* Ge7Si2C3 (Cm, #8): r²SCAN lattice parameter a 11.93 Å, lattice parameter b 3.583 Å, lattice parameter c 10.24 Å, volumetric mass density 5.041 g cm⁻³, nearest-neighbor distance averaged over all atoms 2.099 Å, β (conventional cell) 115.2 degrees
* CsAlSe2 (C2/c, #15): r²SCAN mh* (harmonic average over directions) 1.512 m0, isotropic shear modulus μ (Hill approximation) 7.38 GPa, polycrystalline Young's modulus (Hill) 19.00 GPa, ν_VRH 0.287, polycrystalline longitudinal sound velocity 2.555 km/s
* Rh2NiAl4 (R-3m, #166), -3% biaxial strain in the (0001) plane: r²SCAN electronic density of states near the Fermi level (within about 0.2 eV) 0.243 states/eV per atom, energy difference ΔE with respect to the unstrained lattice 25.78 meV atom⁻¹, average in-plane stress (tensile positive) -9.980 GPa
* Ti4AuAl3 (P4/mmm, #123): SevenNet-l3i5 (machine-learned potential) volume 16 Å3/atom
* ZrIr2Au (P4/mmm), +2% uniaxial strain along [001]: PET-OMAD-S (machine-learned potential) energy difference ΔE with respect to the unstrained lattice 4.985 meV atom⁻¹, σ_uniaxial (tensile > 0) 5.134 GPa
* Mg3Y3RhCuZn (P-62m): LDA (remark: doubtful: it includes the strain energy of another functional's geometry) heat of formation -0.4 eV/atom
* SrSbVO5 (P-1, #2), -1% biaxial strain in the (100) plane: r²SCAN calculated direct gap Eg,dir 2.516 eV
* Mo2SnSe6 (Cm, #8): r²SCAN+D3(BJ) electronic density of states near the Fermi level (within about 0.2 eV) 0.267 states/eV per atom